scalar-relativistic Hartree-Fock predicts that the Co–Pd pair (neutral atoms, isolated) (lowest electronic state found, head-on collision, by centre-of-mass energy) (remark: not checked against measurements) has a turning-point distance for a collision energy of 3 eV of 1.834 Å, a turning-point distance for a collision energy of 10 eV of 1.595 Å, a turning-point distance for a collision energy of 30 eV of 1.335 Å, a turning-point distance for a collision energy of 100 eV of 1.049 Å, a turning-point distance for a collision energy of 300 eV of 0.815 Å and a turning-point distance for a collision energy of 1000 eV of 0.605 Å.
r2SCAN predicts that HfO2 in the polar orthorhombic Pca2_1 phase ((001) film at -2% biaxial strain) (remark: not checked against measurements) has a one third of the trace of the static dielectric tensor at fixed strain of 20.0, a through-thickness static dielectric constant at fixed strain of 20.9, a mean electronic dielectric constant of 4.72, a clamped static relative permittivity along a (long axis) of 17.9, a low-frequency dielectric constant along [010], clamped cell of 21.2 and a κ along the polar axis c (static, fixed strain) of 20.9.
optB88-vdW on rev-vdW-DF2 geometries predicts that an ordered monolayer of the aminosilane C22H49NSi (O-H* + R-SiMe2(NMe2) → O-SiMe2R* + HNMe2, R = octadecyl) on 4H-SiC(0001), with one OH on each top Si atom (2.44 molecules per nm², 1 per cell) (remark: this kind of calculation missed its lab check; on the hexagonally stacked one of this polytype's two terraces; such changes were mostly too negative) has a WF shift vs. uncoated substrate (flat-band vacuum-level step) of -0.18 eV.
HSE06 ΔSCF on r²SCAN+rVV10 geometries predicts that a Cl atom (bonded to Si of the surface) of reacted GeCl4 (split into Cl3Ge (on Ge) and Cl (on Si)) on Si0.5Ge0.5(100)-(2×1) slab whose dimer atoms each carry one H (coverage 0.82 per nm²) (remark: its lab check passed, but had no case like this; one random arrangement of the alloy; other products may be lower) has a Cl 2p3/2 BE (vs. E_vac of the adsorbate-free surface, one-point calibration to experiment) of 203.79 eV.
RPBE gives a supported Ru_6 cluster on bare IrO2(110) (lowest form found, unreacted with the surface) (remark: the same calculation in r2SCAN+rVV10 missed its lab check; may include a change of the surface itself; the thin slab distorts) an E_b/n relative to isolated adatoms (positive = attractive) of 1.43 eV and a reaction energy for cluster(N) → cluster(N−1) + isolated adatom, all adsorbed of 2.07 eV.
ωB97X-D3(BJ) gives gaseous RuH(PhEt)(OH) (PhEt: ethylbenzene) a dipole moment μ of 3.47 D.
r2SCAN gives an In atom (bonded to 5 O; 3.04 Å from the defect) at interstitial H (charge +1; as a hydroxyl; nearest metals Ga at 2.3 Å, In at 2.7 Å, In at 2.8 Å, Ga at 2.8 Å and In at 3.0 Å) in amorphous-phase InGaZnO4 (remark: such values missed their lab check, which had only other elements; a learned potential made the glass) a C_Q (e²qQ/h) of ¹¹⁵In of 280 MHz and a quadrupolar asymmetry parameter η_Q of 0.76.
DD-PBE0 on HSE06 geometries predicts that the vacancy–vacancy complex (v_Al–v_N) in w-AlN (charge +3, spin 3/2, about Cs symmetry, nucleus: Al with 4 N at 1.87 to 1.89 Å, 1.89 Å from the atom with the most spin, mean of 2 alike, the higher in isotropic coupling's size of 2 such) (remark: a state with opposed spins is lower; the ground state is unsure) has an e²qQ/h of ²⁷Al of 4.16 MHz and a Voronoi spin population of the atom of 0.000 electrons.